Simulation summary

formula, system, method, remark, initial-state part of the W 4f shift (relative to the mean line inside the monolayer WS2 without the defect) [eV], final-state (screening) part of the W 4f shift (relative to the mean line inside the monolayer WS2 without the defect) [eV]
amorphous HfO2 on monolayer WS2, W atom (bonded to 5 S at 2.37 to 2.42 Å; 2.4 Å from the defect's centre; 3.0 Å into the monolayer WS2 from the other interface) at an S vacancy (charge -1; spin moment 1 μB; 1.5 Å into the monolayer WS2 from the interface) in a stack, PBEsol ΔSCF on HSE06+D3(BJ) geometries, atoms' shifts narrowly missed their lab check; one small model of the interface, -0.72, -0.07